Simulation summary

crystal; space group; system; functional; remark; result
Si(100)-(2×1):H surface (initially one H per dimer atom) with HCl added at a coverage of 5.1 nm⁻²; -; recoil ejection of H from the surface, single recoil event of 4.123 eV, H knocked outward at 0° to the surface normal, starting 1.55 Å below the highest atom, 1 H-Si bond to the substrate, 1.18 nm² supercell at 0 K; r2SCAN molecular dynamics; -; "outward normal displacement of H at t = 1.98 fs 0.54 Å; outward normal displacement of H at t = 4.31 fs 1.06 Å; outward normal displacement of H at t = 7.44 fs 1.54 Å; outward normal displacement of H at t = 12.57 fs 2.02 Å; outward normal displacement of H at t = 25.32 fs 2.53 Å; outward normal displacement of H at t = 62.42 fs 3.01 Å"
hydroxylated α-cristobalite SiO2(101) with 4.9 single silanols per nm²; -; etch step (*O)3Si(OH) + HF(g) + NH3(g) → (*O)2SiF(OH) + *OH + NH3(g) (HF breaking the Si-O back bond, with NH3 as the proton's relay), surface area of 1.63 nm² per cell; rev-vdW-DF2//r2SCAN+rVV10; "r2SCAN+rVV10 missed its lab check on barriers; a barrierless path may exist; a better way to the gas may need less; a higher saddle may lie on the way; other bonds change too; the saddle covers only a later part of the step"; overall barrier height with desorption, max(Ej − Ei) for state j after state i 1.91 eV
the reaction CH* → C* + H* on Ir(100); -; -; harmonic transition-state theory on rev-vdW-DF2; this method missed its lab check on barriers; "decadic logarithm of the forward rate coefficient in s⁻¹ at 200 °C 3.5; decadic logarithm of the forward rate coefficient in s⁻¹ at 300 °C 5.2; decadic logarithm of the forward rate coefficient in s⁻¹ at 400 °C 6.4; common logarithm of the rate constant of the back reaction in s⁻¹ per site, at 300 °C and unit coverages 4.9"
Mo; Im-3m; cleavage through a sheet of interstitial N in the (100) plane, 2.52 N per nm² or 1 per 4 primitive cells of the plane, neutral cell, cut between atomic planes 1.58 Å apart; r²SCAN; r2SCAN probably overstates the clean faces' magnetism; cohesive stress at a rigid separation of 2.2 Å 11.1 GPa